Computed values

Compound, Case, Functional, Remark, Result
MgO (magnesium oxide), "Hf(Mg), charge +2, no free-carrier scattering, 1e20 defects/cm³", HSE06 (partly with r²SCAN force constants) + T-matrix and Boltzmann transport, the same calculation in r2SCAN missed its lab check on dopants that give free carriers, lattice thermal conductivity at 300 K (with only the defect's mass change) 42.5 W/(m K)
gaseous AsH(OiPr), name: hydrido(isopropoxo)arsenic, ωB97M-V//ωB97X-D3(BJ), not checked against measurements, adiabatic ionization energy 7.66 eV
substitutional O on the Sn site in freestanding SnO monolayer, -, dielectric-dependent range-separated hybrid r²SCAN, the same atoms are lower as another defect; such values missed their lab check, transition level above valence band (+1/0) 1.05 eV; transition level below conduction band (+1/0) 4.57 eV; transition level relative to the vacuum level (+1/0) -6.00 eV; transition level above valence band (0/-1) 2.20 eV; transition level below conduction band (0/-1) 3.42 eV; transition level relative to the vacuum level (0/-1) -4.86 eV
gas-phase conversion of SiHCl3 to SiH3SiHCl2 via silylation by SiH4 with release of HCl, -, transition-state theory with Eckart tunneling on PW6B95-D3(BJ)//ωB97X-D3(BJ), not checked against measurements, "log10 of the rate constant in cm³ molecule⁻¹ s⁻¹ (100 °C, high-pressure limit) -46.3; log10 of the rate constant in cm³ molecule⁻¹ s⁻¹ (200 °C, high-pressure limit) -39.2; log10 of the rate constant in cm³ molecule⁻¹ s⁻¹ (300 °C, high-pressure limit) -34.5; log10 of the rate constant in cm³ molecule⁻¹ s⁻¹ (400 °C, high-pressure limit) -31.1"
bare rutile SnO2(110), "ordered monolayer of the thiol C12H26S (R-SH → RS* + H*, R = dodecyl, H* on a surface anion), 4.66 molecules per nm², 2 per cell", rev-vdW-DF2, "this kind of calculation missed its lab check; sensitive to the slab's thickness; such changes were mostly too negative; the slab's gap closes, so charge may pass between its sides", "change in work function on coating (the step in the vacuum level, with no band bending) -2.50 eV"
polar orthorhombic (Pca21) HfO2 with V on 12.5% of the cation sites and N on 6.25% of the anion sites, "stress-free, one quasi-random Hf28V4O60N4 cell, lowest unconstrained path found for polarization reversal in 32 formula units", r²SCAN+rVV10, -, volume per cation site (at the transition state) 33.41 Å³; computed band gap (at the transition state) 2.14 eV
"aqueous conversion of [TiO(C2H3O2)(OH)3(H2O)]²⁻ (distorted octahedral, singlet, ligand bound by 1 carboxyl O) to [TiO(C2H3O2)(OH)3]²⁻ (square pyramidal, singlet, ligand bound by 1 carboxyl O)", "balanced by liquid water; ligand, in any protonation state: acetate", PBE0-D3(BJ)/SMD//B3LYP-D4 with no outer waters, not checked against measurements, standard Gibbs energy change at 25 °C -12.9 kJ/mol
gas-phase reaction TaCl2(NH2)3 → TaCl(NH2)3 + Cl, -, a collision-limit estimate on CCSD(T)//PBE0-D3(BJ), not checked against measurements, log10 of an upper bound on the high-pressure rate constant in s⁻¹ (200 °C) -27.7; log10 of an upper bound on the high-pressure rate constant in s⁻¹ (300 °C) -19.8; log10 of an upper bound on the high-pressure rate constant in s⁻¹ (400 °C) -14.2